First-principles data

Calculations on a Pb atom occupying an In lattice site (Pb_{In}) (site 2 of 2) in Al4In2N5As (P3m1, #156) (1 in every 8 substituted) with PBEsol+SOC (remark: doubtful) yield a total spin moment m_s of the cell of 0.118 μB and a max. atomic spin moment m_s of 0.037 μB. Calculations on a Sb atom occupying a S lattice site (Sb_{S}) (2-fold site) in a sheet of Sn2S3 (1 in every 18 substituted) with MS0 (remark: doubtful) yield a work function Φ of 4.91 eV. Calculations on AlFe2 (I41/amd, #141) with DFT (LDA) yield a total magnetic moment per atom of 1.38 Bohr magnetons per atom. With DFT-r2SCAN, we obtain for the (11-20) face of PtMg4Si2 (R-3m, #166) (thickness t = 8.8 Å) a D(E) averaged from about 0.2 eV below to about 0.2 eV above E_F of 0.426 states/eV per atom.